Within r2SCAN+rVV10, tetragonal CsAgCl3 (I4/mmm) is found to have a states at the Fermi level of 0.18 per eV per atom.